formula & case & theory & remark & nuclear quadrupole coupling constant C_Q of ²H [MHz] & EFG asymmetry parameter η \\
\hline
amorphous InGaZnO$_{4}$ quenched at 3 K/ps & H atom (of a hydroxyl; nearest O at 0.992 and 1.79 Å; its O has Ga at 1.85 Å (which has 4 O), Ga at 2.14 Å (5 O)) at interstitial H (charge +1; as a hydroxyl; nearest metals Ga at 2.3 Å, Ga at 2.6 Å, In at 2.8 Å, In at 3.1 Å and In at 3.1 Å) & HSE06 on r2SCAN geometries & such values missed their lab check, which had only other elements; a learned potential made the glass & 0.214 & 0.09 \\